First-principles data

At the rVV10 level, trigonal Ge2VSbS5 in P3m1 shows a formation energy per atom of -0.49 eV/atom.